Calculated properties

We ran r²SCAN on CoPd [R$\bar{3}$m] and found that its lightness (L*) is 86, its a* value is 1, its colour coordinate b* is 1 and its C* value in CIELAB color space is 1. We ran r²SCAN on La$_3$Ru$_2$Cu [P4/mmm] and found that its lightness (L*) is 80, its a* value is -1, its colour coordinate b* is 1 and its C* value in CIELAB color space is 2. When Ni4ZnGa [C2/m] is calculated with r²SCAN, the lightness (L*) is 78, the a* value is 3, the colour coordinate b* is 7 and the C* value in CIELAB color space is 8. When HfZr$_2$Ni [Cmcm] is calculated with r²SCAN, the lightness (L*) is 81, the a* value is -1, the colour coordinate b* is 2 and the C* value in CIELAB color space is 2. We ran r²SCAN on Li$_2$CuSn$_2$ [I4$_1$/amd] and found that its lightness (L*) is 65, its a* value is 0.00, its colour coordinate b* is -14 and its C* value in CIELAB color space is 14. We ran r²SCAN on SrYAu$_2$Ge$_2$ [P$\bar{3}$m1] and found that its lightness (L*) is 76, its a* value is -4, its colour coordinate b* is 16 and its C* value in CIELAB color space is 17. We ran r²SCAN on Sr$_2$Rh$_2$Zn$_{15}$ [R$\bar{3}$m] and found that its lightness (L*) is 84, its a* value is 1, its colour coordinate b* is 2 and its C* value in CIELAB color space is 3. When Ca$_3$Rh$_4$P$_4$ [Immm] is calculated with r²SCAN, the lightness (L*) is 76, the a* value is -1, the colour coordinate b* is 6 and the C* value in CIELAB color space is 6. We ran r²SCAN on HfZrTi2P2 [I4mm] and found that its lightness (L*) is 77, its a* value is 2, its colour coordinate b* is 3 and its C* value in CIELAB color space is 3. When Ca$_{12}$MgAg$_6$ [Im$\bar{3}$] is calculated with r²SCAN, the lightness (L*) is 87, the a* value is -1, the colour coordinate b* is 6 and the C* value in CIELAB color space is 7. When SrPtZn$_2$ [Pnma] is calculated with r²SCAN, the lightness (L*) is 76, the a* value is 3, the colour coordinate b* is 6 and the C* value in CIELAB color space is 7. We ran r²SCAN on Pd3Ge4 [R-3m] and found that its lightness (L*) is 81, its a* value is 0.00, its colour coordinate b* is -1 and its C* value in CIELAB color space is 1. We ran r²SCAN on VRhIr$_6$ [P4/mmm] and found that its lightness (L*) is 88, its a* value is 0.00, its colour coordinate b* is -1 and its C* value in CIELAB color space is 1. When Zr3BS2 [C2/m] is calculated with r²SCAN, the lightness (L*) is 69, the a* value is 1, the colour coordinate b* is 1 and the C* value in CIELAB color space is 1. We ran r²SCAN on TiAu4Al [Cmmm] and found that its lightness (L*) is 77, its a* value is 3, its colour coordinate b* is 3 and its C* value in CIELAB color space is 4. We ran r²SCAN on Sc3PtGaAl2Ge2 [Amm2] and found that its lightness (L*) is 77, its a* value is -3, its colour coordinate b* is 1 and its C* value in CIELAB color space is 3.